Computed values

When CsTl2O2F3 (space group R-3m) is calculated with r²SCAN+rVV10, the formation energy is -1.7 eV per atom.
When LiMnCrCl6 (space group #146) is calculated with r²SCAN, the formation energy is -1.7 eV per atom.
We ran r²SCAN on Nb2V4BeAl (space group P4/mmm) and found that its formation energy is -0.1 eV per atom.
When W3BC (space group #63) is calculated with r²SCAN, the formation energy is -0.1 eV per atom.